DFT results

Task: estimate the r²SCAN with the coupling to phonons result for Sc3GeN2 [P63/mmc].
Answer: Sommerfeld coefficient γ in r2SCAN, with any correction for spin-orbit coupling 3.62 mJ/(mol K²)